DFT results

We ran r²SCAN+rVV10 on imidazole adsorbed on a-Al2O3 with a surface OH coverage of 7.2 per nm² (cell footprint 1.11 nm²) (remark: one patch of a glass that a learned potential made; the slab has a lower form) and found that its minimum N(molecule)–Al(surface) distance is 2.00 Å and its net Bader charge of the adsorbed molecule is 0.03 e. We ran r²SCAN+rVV10 on aniline adsorbed on bare NiAl(110) (0.92 nm² cell) and found that its minimum N(molecule)–Al(surface) distance is 2.16 Å, its percentage elongation of the most stretched N-C bond of the adsorbate is 3 % and its net Bader charge of the adsorbed molecule is -0.07 e.